Calculated properties

trigonal SbTeCl (P3m1) by r2SCAN+rVV10 → mean electron mass 0.20 electron masses
monoclinic C$_8$H$_{14}$ClNO (P2$_1$) by r2SCAN+rVV10 → mean electron mass 3.50 electron masses
trigonal AcPdTeO$_6$ (P-31c) by r²SCAN → mean electron mass 3.90 electron masses
orthorhombic Y$_2$MnS$_4$ (Cmc2$_1$) by r²SCAN → mean electron mass 0.60 electron masses
tetragonal ZnSb$_2$ (P4$_3$2$_1$2) by r2SCAN+rVV10 → mean electron mass 0.48 electron masses
NaCuSe (P4/nmm) by r²SCAN → mean electron mass 0.13 electron masses
monoclinic CsNa$_2$TlI$_4$ (P2/m) by r2SCAN+rVV10 → mean electron mass 0.60 electron masses
orthorhombic NH$_4$B$_5$O$_6$(OH)$_4$·2H$_2$O (Aea2) by r2SCAN+rVV10 → mean electron mass 0.60 electron masses
rhombohedral LuGa(BO$_3$)$_2$ (R-3) by r²SCAN → mean electron mass 0.62 electron masses
NaBiW2O8 (I-4) by r²SCAN → mean electron mass 1.20 electron masses
triclinic C$_4$H$_8$Br$_4$STe (P-1) by r2SCAN+rVV10 → mean electron mass 1.40 electron masses
tetragonal ordered Ba$_{0.5}$Sr$_{0.5}$F$_2$ (P4/mmm) by r²SCAN → mean electron mass 0.60 electron masses
monoclinic RbTl$_2$TaCl$_8$ (P2/m) by r2SCAN+rVV10 → mean electron mass 2.30 electron masses
tetragonal Rb$_2$Hg$_2$CrBr$_4$ (I4/mmm) by r2SCAN+rVV10 → mean electron mass 4.50 electron masses
BaSnVF6 (P1) by r2SCAN+U → mean electron mass 1.30 electron masses
orthorhombic CsAgF$_2$ (Cmcm) by r²SCAN → mean electron mass 0.58 electron masses